Calculated properties

Q: What does HSE give for a Si dangling bond with three N back-bonds and added NH2 near the Si3N4 interface on the polar faces of Al0.25Ga0.75N (1.0 Å into the amorphous Si3N4 from interface 2, the N face, (000-1), of Al0.25Ga0.75N against Si3N4) (remark: one site in one model; the site was built around H, so may be tight; a lower structure may be missing; not checked against measurements)?
A: The NH2 binding energy (positive = bound) vs. the free radical, charge state 0 before and after is 4.24 eV, the binding energy of NH2 (positive for bound) referenced to the free NH2 radical, E_F at the valence-band maximum of Al0.25Ga0.75N is 1.01 eV, the E_b relative to an isolated NH2 radical (positive if bound), E_F at midgap of Al0.25Ga0.75N is 2.87 eV and the binding energy (positive if bound) relative to a free NH2 radical, Fermi level at the CBM of Al0.25Ga0.75N is 3.96 eV.

Q: What does r²SCAN give for a Ge dangling bond (backed by two Ge and one Si) with added NH2 near the interface of SiO2 on relaxed Si0.25Ge0.75(001) (0.5 Å into the Si0.25Ge0.75 from interface 2) (remark: one site in one model; the site was built around H, so may be tight; a lower structure may be missing; not checked against measurements)?
A: The NH2 binding energy (positive = bound) vs. the free radical, charge state 0 before and after is 2.98 eV, the binding energy of NH2 (positive for bound) referenced to the free NH2 radical, E_F at the valence-band maximum of Si0.25Ge0.75 is 2.77 eV, the E_b relative to an isolated NH2 radical (positive if bound), E_F at midgap of Si0.25Ge0.75 is 2.54 eV and the binding energy (positive if bound) relative to a free NH2 radical, Fermi level at the CBM of Si0.25Ge0.75 is 2.30 eV.